{"formula": "Rb2K2HClBr2", "sg": "P2/m", "xc": "r²SCAN", "energy of mixing from K4HClBr2 and Rb4HClBr2 in the P2/m structure [meV/atom]": 10.63}